compound & space group & system & lab value & functional & ionization energy [eV] \\
\hline
Si & C2/m & (001) surface, 11.0 Å film, hydrogen-capped & - & PBEsol & 4.95 \\
(010)-oriented α-PbO2-type germanium dioxide surface & Pbcn, no. 60 & film thickness 5.4 Å & - & PBE & 7.72 \\
(11$\bar{2}$0)-oriented ordered Ge$_{0.25}$Si$_{0.75}$ surface & R3m, no. 160 & d$_{slab}$ = 7.8 Å, hydrogen termination & - & HSE06@PBE & 5.03 \\
half-Heusler LuPtBi & F-43m & (110) surface, 9.4 Å film & - & PBE & 3.73 \\
rutile-type CaBr2 & P42/mnm & (001) surface, 11.0 Å film & - & r2SCAN & 6.63 \\
MgGeN2 & P3m1 & (11-20) surface, 6.5 Å film & - & HSE06@PBE & 5.99 \\
Sb2Te3 & - & sheet & - & PBE & 5.02 \\
diamond (carbon) & - & (111) surface plane, d$_{slab}$ = 8.2 Å, hydrogen termination & - & RPBE & 3.58 \\
(110)-oriented ordered Sn$_{0.5}$Si$_{0.5}$O$_2$ surface & C222$_1$, no. 20 & film thickness 5.1 Å & - & HSE06@PBE & 9.56 \\
aluminum arsenide (AlAs) & - & (110) surface plane, film thickness 8.1 Å & AlAs (F-43m): ionisation energy 6 eV & vdW-DF-C09 & 5.33 \\
(11$\bar{2}$0)-oriented Cd$_2$IP surface & P3m1, no. 156 & film thickness 4.3 Å & - & PBEsol+D3 & 5.69 \\
(11$\bar{2}$0)-oriented ordered Hg$_{0.5}$Zn$_{0.5}$O surface & P3m1, no. 156 & film thickness 6.7 Å & - & PBE+D3 & 5.92 \\
HfSSe & - & sheet & - & PBEsol & 5.61 \\
ZrHf3O8 & Cmmm & (010) surface, 10.4 Å film & - & PBE & 6.94 \\
(11$\bar{2}$0)-oriented hexagonal gallium phosphide surface & - & film thickness 7.8 Å & GaP (F-43m): ionisation energy 6.05 eV & HSE06@PBE & 5.98 \\
indium monotelluride (InTe) & - & free-standing 2D crystal & - & PBE & 5.44 \\